According to PBEsol on HSE06 geometries, N on O's site next to Si on Hf's site in HfO2 [Pca21] (charge 0, spin 1/2, on the O site with 3 Hf at a mean 2.10 Å, about C1 symmetry, nucleus: O with 3 Hf at 2.01 to 2.16 Å, 2.88 Å from the atom with the most spin) (remark: this charge is never the stable one; the electron may be partly the host's own) has an isotropic ¹⁷O hyperfine coupling a of -5.23 MHz, an axial ¹⁷O hyperfine coupling b (A∥ = a + 2b) of -3.22 MHz, a quadrupole coupling eQVzz/h of ¹⁷O of 1.68 MHz and a net spin on the atom (in its Voronoi cell) of 0.019 electrons.

At the r2SCAN on HSE06 geometries level, a N–Nb defect pair (N_O–Nb_Zr) in monoclinic ZrO₂ [P2₁/c, no. 14] (charge -1, spin 1/2, on the O site with 4 Zr at a mean 2.21 Å, about C1 symmetry, nucleus: O with 1 Nb at 2.03 Å and 2 Zr at 2.08 to 2.14 Å, 2.03 Å from the atom with the most spin) (remark: in a test radical the isotropic part was over 25% off the all-electron value) shows an isotropic ¹⁷O hyperfine coupling a of 0.14 MHz and an axial ¹⁷O hyperfine coupling b (A∥ = a + 2b) of -2.95 MHz.

According to hybrid DFT (HSE06), a F–Ga defect pair (F_O–Ga_Al) in α-Al₂O₃ [R3̄c, no. 167] (charge 0, spin 1/2, about C1 symmetry, nucleus: O with 3 Al at 1.82 to 1.92 Å and 1 Ga at 1.94 Å, 1.94 Å from the atom with the most spin) (remark: this charge is never the stable one) has an isotropic ¹⁷O hyperfine coupling a of -119 MHz, an axial ¹⁷O hyperfine coupling b (A∥ = a + 2b) of -14.5 MHz, a quadrupole coupling eQVzz/h of ¹⁷O of 2.06 MHz, a field-gradient asymmetry η of 0.82, a net spin on the atom (in its Voronoi cell) of 0.093 electrons and a net s spin on the atom (in its PAW sphere) of 0.013 electrons.

According to PBEsol on HSE06 geometries, an Al–Ta defect pair (Al_Hf–Ta_Hf) in ordered Hf₀.₅Zr₀.₅O₂ [Pc, no. 7] (polar orthorhombic phase, Hf and Zr in alternate (001) planes, charge -1, spin 1/2, about C1 symmetry, nucleus: O with 1 Ta at 2.04 Å, 1 Zr at 2.12 Å and 1 Hf at 2.16 Å, 2.04 Å from the atom with the most spin) has an isotropic ¹⁷O hyperfine coupling a of 4.28 MHz, an axial ¹⁷O hyperfine coupling b (A∥ = a + 2b) of -2.67 MHz, a quadrupole coupling eQVzz/h of ¹⁷O of 2.17 MHz and a net spin on the atom (in its Voronoi cell) of 0.038 electrons.

At the DD-PBE0 on HSE06 geometries level, C on Si's site next to S on O's site in α-quartz SiO2 [P3221] (charge -1, spin 1/2, about C1 symmetry, nucleus: O with 1 C at 1.33 Å and 1 Si at 1.60 Å, 1.33 Å from the atom with the most spin) (remark: a lower, rearranged state exists) shows an isotropic ¹⁷O hyperfine coupling a of -70.4 MHz, an axial ¹⁷O hyperfine coupling b (A∥ = a + 2b) of -14.0 MHz, a quadrupole coupling eQVzz/h of ¹⁷O of -10.5 MHz and a net spin on the atom (in its Voronoi cell) of 0.081 electrons.

According to DD-PBE0 on HSE06 geometries, Pd on Mg's site in MgO [Fm-3m] (charge -1, spin 1/2, about D4h symmetry, nucleus: O with 5 Mg at 1.99 to 2.12 Å and 1 Pd at 2.24 Å, 2.24 Å from the atom with the most spin, mean of 4 alike) has an isotropic ¹⁷O hyperfine coupling a of -46.3 MHz, an axial ¹⁷O hyperfine coupling b (A∥ = a + 2b) of -9.62 MHz, a quadrupole coupling eQVzz/h of ¹⁷O of -1.13 MHz and a net spin on the atom (in its Voronoi cell) of 0.053 electrons.